formula	case	theory	ΔQ in the one-dimensional configuration coordinate diagram (0/-1) [amu^½ Å]	largest atomic displacement between the 0 and -1 charge states [Å]
zinc blende Si0.5Ge0.5	Ta dopant on a Si site (Ta_{Si}), atomically ordered alloy, net magnetization 1 μB/cell (q = 0), 2 μB/cell (q = -1)	HISS	0.79	0.02